Calculated properties

Sr2BrCl3 (space group Amm2) | r2SCAN+rVV10 shifted to the HSE06 gap | static index of refraction (electronic only) 1.63 | clamped-ion dielectric permittivity ε(∞) 2.67 | real part of the complex refractive index at 589 nm 1.65 | optical anisotropy Δn in the long-wavelength limit 0.033 | birefringence at a wavelength of 589 nm 0.035 | Abbe number 43
C17H11BrN2 (space group #2) | r2SCAN+rVV10 shifted to the HSE06 gap | static index of refraction (electronic only) 1.99 | clamped-ion dielectric permittivity ε(∞) 3.95 | real part of the complex refractive index at 589 nm 2.17 | optical anisotropy Δn in the long-wavelength limit 0.563 | birefringence at a wavelength of 589 nm 0.725 | direct absorption onset at α = 1 μm⁻¹ 2.43 eV
Ba3CoO5 (space group #140) | r2SCAN+U shifted to the HSE06 gap | static index of refraction (electronic only) 2.08 | clamped-ion dielectric permittivity ε(∞) 4.33 | real part of the complex refractive index at 589 nm 2.28 | optical anisotropy Δn in the long-wavelength limit 0.046 | birefringence at a wavelength of 589 nm 0.107 | direct absorption onset at α = 1 μm⁻¹ 2.16 eV
RbCu2(SO4)2(OH)·H2O (space group #8) | r2SCAN shifted to the HSE06 gap | static index of refraction (electronic only) 1.66 | clamped-ion dielectric permittivity ε(∞) 2.75 | real part of the complex refractive index at 589 nm 1.68 | optical anisotropy Δn in the long-wavelength limit 0.111 | birefringence at a wavelength of 589 nm 0.127 | Abbe number 39
KZrF5·H2O (space group #14) | r2SCAN shifted to the HSE06 gap | static index of refraction (electronic only) 1.48 | clamped-ion dielectric permittivity ε(∞) 2.20 | real part of the complex refractive index at 589 nm 1.49 | optical anisotropy Δn in the long-wavelength limit 0.029 | birefringence at a wavelength of 589 nm 0.030 | Abbe number 84
RbOsTeO6 (space group #149) | r2SCAN shifted to the HSE06 gap | static index of refraction (electronic only) 2.02 | clamped-ion dielectric permittivity ε(∞) 4.08 | real part of the complex refractive index at 589 nm 2.35 | optical anisotropy Δn in the long-wavelength limit 0.381 | birefringence at a wavelength of 589 nm 0.783 | direct absorption onset at α = 1 μm⁻¹ 2.11 eV
Np2H2Br3Cl (space group P3m1) | r2SCAN+rVV10 shifted to the HSE06 gap | static index of refraction (electronic only) 2.07 | clamped-ion dielectric permittivity ε(∞) 4.29 | real part of the complex refractive index at 589 nm 2.15 | optical anisotropy Δn in the long-wavelength limit 0.105 | birefringence at a wavelength of 589 nm 0.137 | Abbe number 15
RbKPtP2 (space group Cmcm) | r2SCAN+rVV10 shifted to the HSE06 gap | static index of refraction (electronic only) 2.87 | clamped-ion dielectric permittivity ε(∞) 8.21 | real part of the complex refractive index at 589 nm 3.27 | optical anisotropy Δn in the long-wavelength limit 0.815 | birefringence at a wavelength of 589 nm 0.812 | direct absorption onset at α = 1 μm⁻¹ 1.31 eV